Relaxed structures from a DFT study of Be on B's site next to Be on B's site in BN (F-43m)

They can include metastable forms and reference structures, such as a clean host or a free molecule. Learned potentials proposed many of the starting structures, and made any amorphous part.

A periodic cell (B126Be2N128, charge -1, net moment 1 μB), relaxed in HSE06:
256
Lattice="-7.1926 7.1926 7.1926 7.1926 -7.1926 7.1926 7.1926 7.1926 -7.1926" pbc="T T T"
B 7.2 5.385 -5.385
B 5.399 7.185 -5.387
N 4.491 4.49 -4.491
N 8.157 4.527 -4.527
N 6.295 6.288 -4.488
N 4.498 8.09 -4.49
B 3.596 3.592 -3.592
Be 7.127 3.59 -3.59
B 5.387 5.392 -3.572
B 3.592 7.195 -3.591
B 7.193 7.185 -3.594
B 5.395 8.988 -3.593
N 4.483 2.697 -2.697
N 8.255 2.698 -2.698
N 4.478 6.307 -2.691
N 8.091 6.292 -2.699
N 6.292 8.091 -2.695
N 6.235 4.543 -2.638
B 3.596 1.802 -1.802
Be 7.127 1.804 -1.804
B 10.799 1.794 -1.794
B 1.797 3.598 -1.797
B 5.374 3.619 -1.775
B 9.023 3.601 -1.793
B 3.584 5.403 -1.79
B 7.172 5.391 -1.796
B 5.389 7.193 -1.793
B 3.593 8.993 -1.797
N 0.898 0.899 -0.899
N 4.491 0.904 -0.904
N 8.157 0.867 -0.867
N 11.696 0.894 -0.894
N 2.69 2.7 -0.897
N 9.916 2.695 -0.885
N 6.235 2.757 -0.851
N 4.46 4.514 -0.88
N 8.092 4.493 -0.901
N 2.686 6.302 -0.894
N 6.287 6.306 -0.885
N 4.491 8.096 -0.896
N 2.696 9.892 -0.899
N 0.899 11.687 -0.898
B 0.002 -0.002 0.001
B 3.599 0.007 -0.007
B 7.2 0.009 -0.01
B 10.795 -0.006 0.006
B 1.798 1.8 0
B 5.387 1.822 -0.003
B 8.999 1.788 0.001
B -0.001 3.596 0.001
B 3.584 3.605 0.009
B 7.172 3.598 -0.004
B 1.791 5.399 0.005
B 5.383 5.401 0.007
B 8.984 5.389 -0.006
B 3.59 7.197 0.004
B 7.187 7.193 0.001
B 1.794 8.995 0.005
B 0 10.787 0.007
N 0.903 -0.896 0.896
N 4.5 -0.893 0.893
N 8.095 -0.903 0.903
N 11.693 -0.905 0.905
N -0.897 0.896 0.903
N 2.697 0.902 0.898
N 6.295 0.906 0.894
N 9.905 0.895 0.912
N 0.897 2.697 0.901
N 4.478 2.703 0.913
N 8.091 2.696 0.897
N 2.686 4.5 0.908
N 6.288 4.509 0.912
N 9.888 4.492 0.897
N 0.895 6.295 0.901
N 4.488 6.301 0.906
N 8.087 6.292 0.898
N 2.696 8.095 0.901
N 0.898 9.891 0.901
N -0.898 11.681 0.905
B 3.602 -1.792 1.792
B 7.195 -1.797 1.797
B 10.792 -1.805 1.805
B 1.801 0.002 1.797
B 5.399 0.008 1.791
B 8.994 -0.002 1.8
B 0.001 1.796 1.801
B 3.592 1.804 1.801
B 7.193 1.8 1.791
B 10.794 1.794 1.804
B -1.797 3.594 1.8
B 1.793 3.599 1.803
B 5.389 3.601 1.799
B 8.986 3.592 1.793
B -0.006 5.393 1.797
B 3.59 5.398 1.803
B 7.187 5.396 1.799
B 1.791 7.198 1.804
B 5.394 7.194 1.8
B -0.02 8.989 1.802
B 3.605 8.992 1.793
B 1.806 10.798 1.797
N -0.958 9.83 2.649
N 4.503 -2.693 2.693
N 8.091 -2.698 2.697
N 2.712 -0.887 2.694
N 6.296 -0.896 2.694
N 9.889 -0.9 2.701
N 0.899 0.898 2.698
N 4.498 0.904 2.696
N 8.092 0.9 2.697
N -0.899 2.696 2.699
N 2.692 2.698 2.702
N 6.292 2.699 2.697
N 9.889 2.695 2.697
N 0.895 4.496 2.7
N 4.491 4.498 2.702
N 8.088 4.493 2.696
N -0.905 6.281 2.683
N 2.696 6.295 2.701
N 6.293 6.296 2.701
N 0.899 8.094 2.699
N 4.501 8.091 2.697
N 2.723 9.892 2.683
B 3.607 -3.593 3.593
B 7.193 -3.596 3.596
B 1.806 -1.797 3.587
B 5.398 -1.794 3.593
B 8.99 -1.798 3.598
B 3.602 0.005 3.593
B 7.193 0.002 3.595
B 1.795 1.798 3.597
B 5.395 1.801 3.594
B 8.988 1.799 3.596
B -0.002 3.598 3.598
B 3.593 3.598 3.599
B 7.191 3.595 3.595
B 10.786 3.594 3.595
B -1.804 5.393 3.592
B 1.794 5.4 3.601
B 5.395 5.393 3.598
B 8.985 5.389 3.593
B -0.02 7.196 3.594
B 3.604 7.187 3.598
B 7.192 7.192 3.597
B -1.819 8.968 3.574
B 1.83 8.986 3.592
N -0.958 8.044 4.436
N 4.503 -4.496 4.495
N 8.09 -4.496 4.495
N 2.723 -2.683 4.493
N 6.295 -2.697 4.494
N 9.883 -2.695 4.498
N 4.502 -0.894 4.493
N 8.089 -0.897 4.496
N 2.696 0.899 4.494
N 6.294 0.901 4.494
N 9.884 0.904 4.497
N -2.698 2.697 4.495
N 0.896 2.697 4.495
N 4.494 2.697 4.495
N 8.089 2.697 4.495
N -0.901 4.496 4.494
N 2.696 4.495 4.497
N 6.294 4.493 4.496
N 9.884 4.49 4.494
N -2.715 6.28 4.49
N 0.898 6.295 4.497
N 4.502 6.289 4.498
N 8.089 6.291 4.495
N 2.723 8.077 4.498
B 7.193 -5.395 5.395
B 5.397 -3.596 5.395
B 3.605 -1.793 5.393
B 7.192 -1.798 5.394
B 1.794 -0.005 5.39
B 5.395 0.001 5.393
B 8.985 0.005 5.397
B -0.002 1.796 5.393
B 3.593 1.797 5.392
B 7.191 1.799 5.396
B -1.798 3.598 5.392
B 1.795 3.597 5.394
B 5.395 3.593 5.397
B 8.988 3.595 5.395
B -3.601 5.392 5.389
B 0 5.401 5.392
B 3.602 5.389 5.398
B 7.193 5.392 5.396
B -1.806 7.195 5.37
B 1.806 7.191 5.404
B 5.398 7.188 5.398
N 6.295 -4.497 6.294
N 4.501 -2.697 6.294
N 8.088 -2.696 6.295
N 2.696 -0.901 6.29
N 6.293 -0.902 6.29
N 0.895 0.898 6.291
N 4.491 0.896 6.289
N 8.088 0.902 6.294
N -0.899 2.698 6.292
N 2.691 2.696 6.289
N 6.292 2.695 6.294
N -2.694 4.497 6.288
N 0.899 4.496 6.293
N 4.498 4.49 6.295
N -4.496 6.295 6.29
N -0.898 6.299 6.287
N 2.712 6.281 6.297
N 6.296 6.29 6.297
B 5.398 -5.398 7.197
B 3.604 -3.598 7.198
B 5.394 -1.8 7.191
B 3.59 -0.004 7.188
B 7.187 -0.001 7.192
B -1.797 1.8 7.191
B 1.793 1.795 7.188
B 5.389 1.793 7.192
B -3.591 3.6 7.187
B 0.001 3.598 7.19
B 3.592 3.591 7.19
B -5.391 5.396 7.191
B -1.794 5.402 7.185
B 1.801 5.393 7.194
B 5.399 5.387 7.2
N 4.502 -4.498 8.097
N 6.293 -2.701 8.089
N 4.488 -0.906 8.085
N -0.9 0.903 8.094
N 2.685 0.894 8.083
N 6.287 0.885 8.079
N -2.691 2.7 8.087
N 0.897 2.697 8.09
N 4.478 2.691 8.078
N -4.481 4.499 8.079
N -0.897 4.498 8.088
N 2.697 4.492 8.093
B 3.59 -1.803 8.987
B 1.791 -0.005 8.986
B 5.383 -0.007 8.984
B -0.001 1.799 8.99
B 3.584 1.79 8.982
B -1.794 3.599 8.987
B 1.798 3.594 8.991
B 5.387 3.572 8.994
N 4.491 -2.702 9.887
N 2.685 -0.908 9.885
N 0.896 0.898 9.889
N 4.46 0.88 9.871
N -0.898 2.699 9.889
N 2.69 2.695 9.888
B 3.584 -0.009 10.78
B -1.795 1.798 10.789
B 1.797 1.797 10.787
N -0.898 0.898 11.69
N 2.69 0.897 11.686
B 1.798 0 12.585

A periodic cell (B126Be2N128, charge -2), relaxed in HSE06:
256
Lattice="-7.1926 7.1926 7.1926 7.1926 -7.1926 7.1926 7.1926 7.1926 -7.1926" pbc="T T T"
B 7.2 5.395 -5.395
B 5.398 7.186 -5.388
N 4.502 4.487 -4.488
N 8.098 4.51 -4.51
N 6.3 6.29 -4.491
N 4.512 8.086 -4.479
B 3.605 3.588 -3.588
B 7.218 3.591 -3.589
B 5.404 5.385 -3.587
B 3.602 7.186 -3.592
B 5.397 8.985 -3.594
N 4.495 2.693 -2.693
N 8.146 2.75 -2.748
N 2.698 4.49 -2.69
N 6.298 4.495 -2.692
N 4.499 6.29 -2.69
N 2.698 8.09 -2.696
N 4.493 9.886 -2.698
B 3.604 1.797 -1.797
B 10.779 1.817 -1.797
B 1.801 3.595 -1.795
B 5.401 3.591 -1.773
B 9.009 3.596 -1.817
B 3.595 5.395 -1.791
B 7.197 5.385 -1.793
B 1.798 7.194 -1.799
B 5.397 7.189 -1.794
B 3.595 8.989 -1.8
N 9.94 2.75 -0.954
N 0.899 0.901 -0.899
N 11.689 0.9 -0.896
N 2.696 2.698 -0.896
N 0.898 4.496 -0.899
N 4.48 4.51 -0.892
N 8.091 4.5 -0.899
N 2.692 6.298 -0.897
N 6.292 6.296 -0.895
N 0.898 8.094 -0.899
N 4.494 8.093 -0.898
N 2.695 9.889 -0.9
N 0.899 11.689 -0.899
N 6.243 2.75 -0.845
B -0.001 0.002 0
B 3.604 0.006 -0.007
B 10.787 -0.003 0.021
B 1.799 1.8 -0.001
B 5.403 1.817 -0.001
Be 8.983 1.786 -0.007
B 12.578 1.797 -0.001
B 3.595 3.601 0.006
B 7.174 3.596 0.018
B 10.781 3.591 -0.026
B 1.795 5.397 0.003
B 5.386 5.401 0.01
B 8.985 5.385 -0.005
B -0.001 7.194 0.001
B 3.591 7.197 0.004
B 7.191 7.19 0.001
B 1.797 8.992 0.002
B 0.002 10.787 0.003
N 0.901 -0.895 0.895
N -0.898 0.897 0.9
N 2.697 0.903 0.897
N 6.294 0.903 0.898
N 0.897 2.696 0.898
N 4.479 2.703 0.915
N 8.037 2.75 0.949
N 11.687 2.693 0.895
N 2.69 4.5 0.903
N 6.274 4.525 0.918
N 9.884 4.495 0.894
N 0.896 6.294 0.898
N 4.486 6.304 0.905
N 8.087 6.296 0.9
N 2.695 8.095 0.899
N 0.901 9.891 0.898
N -0.893 11.683 0.9
N 9.948 0.844 0.957
B 3.603 -1.791 1.791
B 7.202 -1.797 1.796
B 10.797 -1.805 1.807
B 1.802 0.004 1.793
B 5.405 0.011 1.787
B 9.012 -0.003 1.796
B -0.003 1.797 1.797
B 3.595 1.805 1.8
B 7.193 1.817 1.789
B 10.787 1.774 1.796
B 1.793 3.597 1.799
B 5.387 3.606 1.805
B 8.965 3.591 1.791
B -0.008 5.389 1.793
B 3.588 5.402 1.805
B 7.182 5.401 1.806
B 1.791 7.198 1.806
B 5.388 7.199 1.804
B 0 8.989 1.806
B 3.598 8.997 1.797
B -1.79 10.781 1.807
B 1.804 10.793 1.797
N 4.504 -2.689 2.688
N 8.095 -2.703 2.702
N 2.702 -0.889 2.688
N 6.299 -0.896 2.694
N 9.897 -0.917 2.716
N 0.9 0.9 2.697
N 4.495 0.904 2.696
N 8.094 0.9 2.698
N -0.901 2.694 2.695
N 2.691 2.699 2.701
N 6.277 2.703 2.712
N 9.885 2.693 2.697
N 0.895 4.49 2.692
N 4.485 4.503 2.706
N 8.084 4.51 2.712
N -0.907 6.276 2.679
N 2.691 6.297 2.7
N 6.287 6.304 2.706
N 0.895 8.092 2.696
N 4.494 8.097 2.698
N -0.896 9.885 2.697
N 2.712 9.896 2.682
B 3.603 -3.587 3.589
B 7.196 -3.596 3.595
B 1.807 -1.792 3.589
B 5.401 -1.791 3.589
B 8.998 -1.804 3.601
B 0.004 -0.003 3.599
B 3.601 0.006 3.591
B 7.199 0.006 3.588
B 1.796 1.8 3.597
B 5.392 1.805 3.597
B 8.989 1.797 3.588
B -0.005 3.595 3.593
B 3.59 3.601 3.602
B 7.186 3.601 3.597
B 10.78 3.588 3.587
B -1.807 5.388 3.587
B 1.787 5.396 3.598
B 5.387 5.402 3.604
B 8.983 5.395 3.597
B -0.022 7.189 3.598
B 3.584 7.203 3.608
B -1.797 8.967 3.598
B 1.796 9.01 3.605
N -0.958 8.037 4.437
N 8.092 -4.496 4.497
N 2.716 -2.667 4.476
N 6.299 -2.693 4.491
N 0.903 -0.896 4.494
N 4.504 -0.889 4.49
N 8.094 -0.899 4.496
N -0.895 0.898 4.5
N 2.697 0.901 4.495
N 6.295 0.903 4.495
N 0.897 2.696 4.496
N 4.49 2.699 4.501
N 8.088 2.698 4.496
N -0.906 4.487 4.489
N 2.694 4.494 4.498
N 6.289 4.5 4.502
N 9.882 4.491 4.494
N -2.716 6.276 4.488
N 0.892 6.274 4.481
N 4.492 6.297 4.501
N 2.695 8.095 4.497
B 7.19 -5.393 5.395
B 5.395 -3.592 5.388
B 3.603 -1.792 5.385
B 7.195 -1.795 5.392
B 1.799 -0.002 5.393
B 5.398 0.004 5.391
B 0 1.797 5.395
B 3.595 1.8 5.396
B 7.193 1.8 5.393
B -1.802 3.595 5.39
B 1.796 3.599 5.396
B 5.393 3.597 5.399
B 8.987 3.595 5.391
B -3.602 5.389 5.387
B -0.005 5.396 5.39
B 3.594 5.396 5.405
B 7.19 5.398 5.397
B -5.394 7.194 5.394
B -1.797 7.189 5.373
B 1.776 7.189 5.416
B 5.386 7.198 5.401
Be 0.006 8.979 5.401
N 6.294 -4.495 6.291
N 4.51 -2.683 6.287
N 2.698 -0.896 6.289
N 6.297 -0.895 6.291
N 0.899 0.899 6.293
N 4.495 0.9 6.292
N -0.899 2.696 6.292
N 2.696 2.696 6.295
N 6.294 2.696 6.295
N -2.703 4.49 6.29
N 0.898 4.491 6.293
N 4.5 4.49 6.297
N -4.497 6.294 6.291
N -0.914 6.274 6.287
N 2.711 6.274 6.3
N 6.294 6.294 6.296
N 0.899 7.981 6.293
N -2.699 8.092 6.29
B 7.189 -3.598 7.19
B 5.394 -1.798 7.185
B 3.593 -0.003 7.189
B -1.798 1.8 7.191
B 1.797 1.797 7.192
B 5.395 1.796 7.195
B -3.596 3.597 7.188
B 0.001 3.599 7.191
B 3.599 3.594 7.197
B -5.392 5.398 7.19
B -1.797 5.396 7.182
B 1.802 5.396 7.197
B 5.399 5.389 7.2
B 0.021 7.189 7.171
N 6.292 -2.702 8.085
N 4.491 -0.902 8.084
N -0.9 0.901 8.092
N 2.692 0.898 8.087
N 6.292 0.897 8.09
N -2.693 2.699 8.086
N 0.9 2.696 8.091
N 4.497 2.694 8.093
N -4.492 4.5 8.085
N -0.897 4.494 8.089
N 2.703 4.487 8.098
N -2.695 6.297 8.086
N 0.905 6.274 8.106
N 4.513 6.276 8.099
B 5.385 -3.604 8.982
B 3.586 -1.808 8.981
B 1.794 -0.003 8.988
B 5.387 -0.007 8.987
B 0.001 1.8 8.99
B 3.593 1.792 8.988
B -1.793 3.601 8.985
B 1.802 3.594 8.994
N 4.487 -2.705 9.882
N 2.69 -0.902 9.886
N 0.897 0.9 9.89
N 4.478 0.894 9.873
N -0.894 2.699 9.885
N 2.698 2.694 9.892
B -0.004 0.004 10.793
B 3.592 -0.007 10.782
B -1.798 1.805 10.787
B 1.8 1.796 10.79
N 0.896 -0.895 11.692
N -0.9 0.903 11.69
N 2.695 0.897 11.687
N -2.682 2.703 11.672

A periodic cell (B126Be2N128, charge -1, net moment 1 μB), relaxed in DD-r2SCAN (22.4% exact exchange):
256
Lattice="-7.1836 7.1836 7.1836 7.1836 -7.1836 7.1836 7.1836 7.1836 -7.1836" pbc="T T T"
B 7.193 5.378 -5.378
B 5.392 7.176 -5.38
N 4.485 4.485 -4.484
N 8.144 4.518 -4.518
N 6.287 6.28 -4.482
N 4.493 8.08 -4.484
B 3.592 3.588 -3.587
Be 7.112 3.592 -3.592
B 5.38 5.385 -3.567
B 3.588 7.186 -3.586
B 7.184 7.177 -3.589
B 5.388 8.977 -3.589
N 4.477 2.694 -2.693
N 8.25 2.693 -2.693
N 4.472 6.3 -2.687
N 8.081 6.284 -2.695
N 6.284 8.081 -2.692
N 6.227 4.537 -2.633
B 3.592 1.8 -1.8
Be 7.112 1.796 -1.795
B 10.787 1.792 -1.792
B 1.795 3.593 -1.794
B 5.367 3.615 -1.772
B 9.016 3.6 -1.788
B 3.579 5.396 -1.787
B 7.163 5.384 -1.794
B 5.382 7.185 -1.791
B 3.589 8.982 -1.794
N 0.897 0.898 -0.898
N 4.485 0.903 -0.902
N 8.144 0.869 -0.869
N 11.681 0.893 -0.893
N 2.687 2.697 -0.895
N 9.904 2.692 -0.883
N 6.227 2.754 -0.85
N 0.895 4.491 -0.896
N 4.454 4.509 -0.879
N 8.082 4.488 -0.9
N 2.682 6.294 -0.893
N 6.28 6.298 -0.883
N 4.486 8.086 -0.895
N 2.693 9.879 -0.897
N 0.898 11.673 -0.897
B 0.003 -0.002 0.002
B 3.595 0.007 -0.007
B 7.193 0.01 -0.009
B 10.782 -0.007 0.007
B 1.796 1.798 0
B 5.38 1.821 -0.002
B 8.987 1.785 0.002
B -0.001 3.591 0.001
B 3.579 3.601 0.009
B 7.163 3.594 -0.003
B 1.789 5.393 0.005
B 5.377 5.394 0.007
B 8.973 5.382 -0.005
B 3.586 7.189 0.004
B 7.178 7.185 0.002
B 1.791 8.984 0.006
B 0 10.773 0.007
N 0.901 -0.895 0.895
N 4.495 -0.892 0.893
N 8.085 -0.901 0.902
N 11.678 -0.904 0.904
N -0.896 0.895 0.902
N 2.693 0.901 0.897
N 6.287 0.905 0.893
N 9.892 0.895 0.911
N 0.896 2.694 0.901
N 4.472 2.7 0.912
N 8.081 2.692 0.897
N 2.682 4.495 0.907
N 6.28 4.504 0.911
N 9.876 4.486 0.896
N 0.893 6.287 0.9
N 4.483 6.293 0.906
N 8.077 6.284 0.897
N 2.692 8.085 0.9
N 0.897 9.879 0.9
N -0.896 11.666 0.904
B 3.598 -1.789 1.79
B 7.186 -1.794 1.795
B 10.779 -1.803 1.803
B 1.799 0.002 1.794
B 5.392 0.008 1.789
B 8.983 -0.002 1.798
B 0.001 1.794 1.799
B 3.588 1.802 1.799
B 7.184 1.798 1.789
B 10.781 1.792 1.802
B -1.795 3.59 1.798
B 1.79 3.595 1.802
B 5.382 3.597 1.798
B 8.975 3.587 1.791
B -0.006 5.387 1.795
B 3.586 5.392 1.801
B 7.178 5.389 1.797
B 1.789 7.189 1.802
B 5.387 7.186 1.798
B -0.02 8.978 1.8
B 3.6 8.981 1.791
B 1.803 10.786 1.795
N -0.957 9.817 2.647
N 4.498 -2.689 2.69
N 8.081 -2.694 2.695
N 2.708 -0.886 2.691
N 6.288 -0.895 2.691
N 9.877 -0.899 2.698
N 0.898 0.897 2.695
N 4.493 0.903 2.693
N 8.082 0.898 2.694
N -0.898 2.693 2.696
N 2.688 2.695 2.699
N 6.284 2.696 2.694
N 9.877 2.692 2.694
N 0.894 4.491 2.697
N 4.486 4.493 2.699
N 8.078 4.487 2.693
N -0.904 6.273 2.68
N 2.692 6.288 2.698
N 6.285 6.288 2.698
N 0.898 8.084 2.696
N 4.495 8.081 2.694
N 2.72 9.88 2.68
B 3.603 -3.588 3.588
B 7.185 -3.591 3.592
B 1.803 -1.794 3.582
B 5.392 -1.792 3.589
B 8.979 -1.796 3.594
B 3.597 0.005 3.588
B 7.184 0.002 3.59
B 1.793 1.796 3.593
B 5.388 1.799 3.59
B 8.977 1.797 3.592
B -0.002 3.593 3.594
B 3.589 3.593 3.595
B 7.182 3.591 3.591
B 10.772 3.59 3.591
B -1.802 5.386 3.587
B 1.791 5.393 3.597
B 5.389 5.386 3.594
B 8.974 5.383 3.589
B -0.02 7.187 3.591
B 3.6 7.178 3.594
B 7.183 7.183 3.593
B -1.816 8.956 3.569
B 1.832 8.972 3.585
N -0.957 8.034 4.43
N 4.497 -4.49 4.49
N 8.08 -4.49 4.49
N 2.72 -2.68 4.488
N 6.287 -2.693 4.489
N 9.871 -2.691 4.493
N 4.496 -0.893 4.488
N 8.079 -0.896 4.49
N 2.693 0.898 4.488
N 6.286 0.9 4.489
N 9.872 0.903 4.492
N -2.695 2.694 4.49
N 0.895 2.694 4.49
N 4.489 2.694 4.49
N 8.079 2.694 4.49
N -0.9 4.49 4.488
N 2.693 4.49 4.492
N 6.286 4.488 4.491
N 9.872 4.485 4.489
N -2.712 6.272 4.484
N 0.897 6.287 4.492
N 4.496 6.281 4.493
N 8.079 6.284 4.49
N 2.72 8.067 4.493
B 7.185 -5.388 5.389
B 5.391 -3.592 5.388
B 3.6 -1.79 5.387
B 7.183 -1.795 5.388
B 1.791 -0.005 5.384
B 5.389 0.001 5.386
B 8.974 0.005 5.391
B -0.002 1.794 5.387
B 3.589 1.794 5.386
B 7.182 1.797 5.39
B -1.795 3.594 5.385
B 1.793 3.592 5.387
B 5.388 3.589 5.391
B 8.977 3.591 5.389
B -3.596 5.385 5.382
B 0 5.395 5.386
B 3.597 5.382 5.392
B 7.184 5.385 5.39
B -1.804 7.186 5.363
B 1.803 7.182 5.399
B 5.392 7.179 5.391
N 6.287 -4.491 6.287
N 4.495 -2.694 6.286
N 2.692 -0.9 6.282
N 6.285 -0.9 6.283
N 0.894 0.897 6.283
N 4.486 0.895 6.281
N 8.078 0.901 6.287
N -0.898 2.695 6.284
N 2.688 2.693 6.281
N 6.284 2.692 6.287
N -2.691 4.491 6.281
N 0.898 4.49 6.286
N 4.493 4.485 6.288
N -4.49 6.287 6.283
N -0.896 6.291 6.279
N 2.708 6.273 6.29
N 6.288 6.282 6.289
B 5.392 -5.391 7.188
B 3.6 -3.593 7.19
B 5.387 -1.798 7.182
B 3.586 -0.004 7.179
B 7.178 -0.001 7.183
B -1.795 1.798 7.183
B 1.79 1.793 7.179
B 5.382 1.791 7.183
B -3.587 3.596 7.179
B 0.001 3.594 7.182
B 3.588 3.586 7.182
B -5.384 5.39 7.182
B -1.791 5.395 7.176
B 1.799 5.386 7.186
B 5.392 5.38 7.192
N 4.496 -4.492 8.087
N 6.285 -2.697 8.08
N 4.483 -0.905 8.075
N -0.899 0.902 8.084
N 2.682 0.893 8.073
N 6.28 0.884 8.069
N -2.687 2.696 8.077
N 0.896 2.694 8.08
N 4.472 2.688 8.068
N -4.475 4.493 8.07
N -0.896 4.493 8.079
N 2.693 4.486 8.083
B 3.586 -1.801 8.976
B 1.789 -0.005 8.975
B 5.377 -0.007 8.973
B -0.001 1.796 8.979
B 3.579 1.787 8.972
B -1.792 3.595 8.976
B 1.796 3.59 8.98
B 5.38 3.567 8.983
N 4.486 -2.699 9.875
N 2.682 -0.907 9.873
N 0.895 0.896 9.877
N 4.454 0.879 9.859
N -0.896 2.695 9.877
N 2.687 2.691 9.876
B 3.579 -0.008 10.767
B -1.793 1.796 10.776
B 1.795 1.794 10.774
N -0.896 0.897 11.675
N 2.687 0.895 11.671
B 1.796 0 12.57
